Task: estimate the r²SCAN+rVV10 result for P42/nmc tetragonal Hf0.5Zr0.5O2 containing 6.25% lanthanum and 6.25% tantalum on the metal sites (0 GPa, Hf14Zr14La2Ta2O64 quasirandom supercell, single configuration) (remark: not checked against measurements).
Answer: average high-frequency dielectric constant ε_∞ 4.94

Q: What does r²SCAN give for tetragonal (P42/nmc) Hf0.5Zr0.5O2 with Y on 6.25% of the cation sites, Ge on 3.12% of the cation sites and compensating vacancies on 1.56% of the O sites (stress-free, one quasi-random Zr15Hf14Y2GeO63 cell) (remark: not checked against measurements)?
A: The average high-frequency dielectric constant ε_∞ is 4.81.

Q: What does r²SCAN+rVV10 give for tetragonal (P42/nmc) HfO2 with Ti on 6.25% of the cation sites (clamped to the polar phase's (111) plane at -3% biaxial strain, in its own lowest orientation, one quasi-random Hf30Ti2O64 cell) (remark: not checked against measurements; the tetragonal cell is distorted, and is tetragonal only on average)?
A: The average high-frequency dielectric constant ε_∞ is 4.70.

Q: What does LDA give for polar o-ZrO2 with 6.25% of the cations replaced by In and 1.56% of the O sites left vacant as compensation (0 GPa, Zr30In2O63 quasirandom supercell, single configuration) (remark: not checked against measurements)?
A: The average high-frequency dielectric constant ε_∞ is 5.44.

Task: estimate the LDA result for tetragonal (P42/nmc) Hf0.5Zr0.5O2 co-doped with La on 3.12% and Ga on 3.12% of the cation sites, with compensating vacancies on 1.56% of the O sites (0 GPa, Hf15Zr15LaGaO63 quasirandom supercell, single configuration) (remark: not checked against measurements; the cell is held, and may deform if free).
Answer: average high-frequency dielectric constant ε_∞ 5.35

Q: What does HSE06 give for ZrO2 in the monoclinic P21/c phase with Si on 6.25% of cation sites, the dopants occupying adjacent cation planes in turn, planes perpendicular to the polar-phase b axis (unstrained Zr30Si2O64 supercell) (remark: not checked against measurements)?
A: The average high-frequency dielectric constant ε_∞ is 4.44.

Task: estimate the r²SCAN result for monoclinic (P21/c) Hf0.25Zr0.75O2 (stress-free, one quasi-random Zr24Hf8O64 cell) (remark: not checked against measurements).
Answer: average high-frequency dielectric constant ε_∞ 4.78

Q: What does LDA give for Pca2₁ ZrO2 with Lu on 6.25% and Nb on 6.25% of the cation sites (0 GPa, Zr28Lu2Nb2O64 quasirandom supercell, single configuration) (remark: not checked against measurements)?
A: The average high-frequency dielectric constant ε_∞ is 5.56.

Task: estimate the r²SCAN result for polar o-ZrO2 with 3.12% of the cations replaced by Co and 1.56% of the O sites left vacant as compensation (0 GPa, Zr31CoO63 quasirandom supercell, single configuration) (remark: not checked against measurements).
Answer: average high-frequency dielectric constant ε_∞ 5.01

Task: estimate the r²SCAN+rVV10 result for ZrO2:Gd,Ge (P21/c monoclinic), Gd on 12.5% and Ge on 6.25% of cation sites, compensating vacancies on 3.12% of O sites (0 GPa, Zr26Gd4Ge2O62 quasirandom supercell, single configuration) (remark: not checked against measurements).
Answer: average high-frequency dielectric constant ε_∞ 4.68

Task: estimate the r²SCAN+rVV10 result for polar orthorhombic (Pca21) HfO2 with Ta on 3.12% of the cation sites and N on 1.56% of the anion sites (0 GPa, Hf31TaO63N quasirandom supercell, single configuration) (remark: not checked against measurements).
Answer: average high-frequency dielectric constant ε_∞ 4.82

Task: estimate the LDA result for monoclinic (P21/c) Hf0.5Zr0.5O2 with Yb on 18.8% of the cation sites and compensating vacancies on 4.69% of the O sites (stress-free, one quasi-random Hf13Zr13Yb6O61 cell) (remark: not checked against measurements).
Answer: average high-frequency dielectric constant ε_∞ 4.89

Q: What does PBEsol give for Pca2₁ Hf0.5Zr0.5O2 with La on 6.25% and P on 6.25% of the cation sites (0 GPa, Hf14Zr14La2P2O64 quasirandom supercell, single configuration) (remark: not checked against measurements; the polar phase is strongly distorted; a more distorted form of the stress-free polar phase is lower)?
A: The average high-frequency dielectric constant ε_∞ is 5.13.

Task: estimate the HSE06 result for monoclinic (P21/c) HfO2 with In on 18.8% of the cation sites and compensating vacancies on 4.69% of the O sites (stress-free, one quasi-random Hf26In6O61 cell) (remark: not checked against measurements).
Answer: average high-frequency dielectric constant ε_∞ 4.14

Task: estimate the HSE06 result for tetragonal HfO2:Ti (P42/nmc, Ti at 3.12% of cations) (0 GPa, Hf31TiO64 quasirandom supercell, single configuration) (remark: not checked against measurements).
Answer: average high-frequency dielectric constant ε_∞ 4.49

Task: estimate the r²SCAN+rVV10 result for Pca2₁ ZrO2 with Al on 3.12% and Ta on 3.12% of the cation sites (0 GPa, Zr30AlTaO64 quasirandom supercell, single configuration) (remark: not checked against measurements).
Answer: average high-frequency dielectric constant ε_∞ 5.04